{"formula": "gaseous GeCl4", "xc": "ωB97X-D3(BJ)", "magnitude of the dipole moment [D]": 0.00}
{"formula": "gaseous Ru(Me-amd)2(CO)", "case": "Me-amd: N,N'-dimethylacetamidinate", "xc": "ωB97X-D3(BJ)", "magnitude of the dipole moment [D]": 2.30}
{"formula": "gaseous SiOBr2", "case": "name: dibromooxosilicon", "xc": "ωB97M-V without VV10//ωB97X-D3(BJ)", "permanent electric dipole moment [D]": 3.47}
{"formula": "gaseous Pt(CO)2", "xc": "PBE0-D3(BJ)", "permanent electric dipole moment [D]": 0.38, "E(HOMO) [eV]": -7.29, "calculated ε_LUMO − ε_HOMO [eV]": 4.71, "ZPE correction to the electronic energy [kJ/mol]": 41.8, "standard molar entropy at 298 K [J/(mol K)]": 317, "harmonic vibrational frequency of the most intense IR band [cm-1]": 2138}